ScHfCoZn in P4mm, tetragonal / r2SCAN / electronic density of states N(EF) with SO coupling 0.53 per eV per atom / E_coh with spin-orbit coupling 4.39 eV/atom
ScMgIr4 in F-43m, cubic / r2SCAN / electronic density of states N(EF) with SO coupling 0.98 per eV per atom / E_coh with spin-orbit coupling 5.77 eV/atom